Calculated properties

crystal; symmetry; method; lowest optical-branch frequency at the BZ center (negative for an imaginary mode) [cm-1]; average ε∞; n_avg (long-wavelength limit, mean over directions)
AgAl2S3I; Cm; PBEsol; 28.15; 5.498; 2.345